RhAl in Pm-3m, C trapped at a vacancy of Rh; r2SCAN+rVV10 on rescaled r2SCAN geometries (remark: not checked against measurements); log₁₀(N_vac/N_host) for a trapped C fraction of 0.5 at T = 100 °C: -19.2; log₁₀(N_vac/N_host) for a trapped C fraction of 0.5 at T = 400 °C: -11.0; log₁₀(N_vac/N_host) for a trapped C fraction of 0.5 at T = 800 °C: -7.2